formula	symmetry	theory	result	lab value
full-Heusler MnCo₂Si	-	DFT-HSE06	DOS near EF (about ±0.4 eV) 0.271 states/eV per atom; spin polarization near the Fermi level 29.16 %; largest local magnetic moment (spin contribution) 3.468 μB	ordered moment 3.6 μB (L21, for Mn)
Mg2MnBr6	P-31m	r²SCAN+rVV10	GH 12.18 GPa; modulus of elasticity (Hill average) 30.78 GPa; stiffness matrix element C11 63.17 GPa; stiffness matrix element C12 18.48 GPa; stiffness matrix element C13 7.85 GPa; stiffness matrix element C33 24.55 GPa	-